Calculated properties

Task: estimate the r²SCAN result for Ca3P2 (P-3m1).
Answer: ρ_calc 2.28 g/cm3, decomposition energy ΔE_d (compound minus competing phases) 16 meV atom⁻¹ and cohesive energy (E_coh) 3.92 eV atom⁻¹
In experiments on Ca3P2 (tetragonal), the density is 2.51 g/cm³ (288 K).

Task: estimate the r²SCAN result for orthorhombic lithium dihydrogen arsenate (Pna21).
Answer: ρ_calc 2.72 g/cm3, decomposition energy ΔE_d (compound minus competing phases) 5 meV atom⁻¹ and cohesive energy (E_coh) 4.02 eV atom⁻¹

Q: What does r²SCAN+rVV10 give for rhombohedral Al1 Cd1 Sb1 Te1 (R3m)?
A: The ρ_calc is 5.10 g/cm3, the decomposition energy ΔE_d (compound minus competing phases) is 21 meV atom⁻¹ and the cohesive energy (E_coh) is 2.95 eV atom⁻¹.

Task: estimate the r²SCAN result for hexagonal Hf1 Ni2 Si1 (P63/mmc).
Answer: ρ_calc 10.00 g/cm3, decomposition energy ΔE_d (compound minus competing phases) 40 meV atom⁻¹, cohesive energy (E_coh) 5.86 eV atom⁻¹ and Fermi-level density of states 0.65 per eV per atom